Computed values

formula	symmetry	functional	result
tetragonal CoPa2O6	I4_1/acd	r2SCAN+U	volume per atom 12.4 Å³ per atom
cubic Na2LiAlH6	Fm-3m	DFT-HSE06	computed VBM–CBM gap 3.79 eV
triclinic GaVMoO7	P1	DFT-PBE	E_form -2.00 eV/atom
cubic SrBi3	Pm-3m	DFT-r2SCAN	magnetization M 0.00 μB/atom